Simulation summary

Compound; Space group; Functional; min. mode Gruneisen parameter at Γ (wavenumbers over 50 cm⁻¹); Grüneisen constant of the highest-wavenumber vibration at the Brillouin zone centre; Pressure derivative of the highest zone-centre vibrational frequency [cm⁻¹ per GPa]; Highest Γ-point phonon frequency without LO–TO splitting [cm-1]; Raman pressure coefficient ∂ω/∂p (highest-frequency Raman line) [cm⁻¹ per GPa]; Bulk modulus B under hydrostatic conditions [GPa]
YCoSi2; Cmcm; DFT (r2SCAN); 1.15; 1.83; 5.89; 418; 5.89; 130